Calculated properties

## monoclinic iron monoxide (space group C2/c, #15)
r2SCAN+U results
volume magnetization μ0M: 0.00 T
energy gain of the FM state over the most stable alternative spin configuration: -26 meV per magnetic atom

## hexagonal MgCo3SiB (space group P-62m, #189)
r2SCAN results
remark: the magnetic order is undecided
volume magnetization μ0M: 0.00 T
magnitude of the spin polarization at the Fermi level: 0.0 %

## hexagonal NaCa4 (space group P63/mmc, #194)
r2SCAN+rVV10 results
volume magnetization μ0M: 0.00 T